Simulation summary

the second transition state in the aqueous cleavage of the Ta-N bond of TaO(OH)2-NHTaO(OH)2 (a cluster model of the oxidised surface of a nitride of Ta) by HF, 3 further explicit waters, etchant at 1 mol/L, a path on which the metal first binds the new group; at this point: Ta-N breaks | ωB97M-V/SMD//B3LYP-D4 | WBI(Ta–N_leaving): 0.04 | IAO-derived charge of the tantalum center: 2.06 e | net atomic charge of the leaving N from IAO population analysis: -0.94 e